{"compound": "2H-AgFeO2", "system": "(11-20) face, AgFeO2 termination above AgFeO2, from the bulk band edges", "method": "HSE", "CBM depth below vacuum [eV]": 3.31}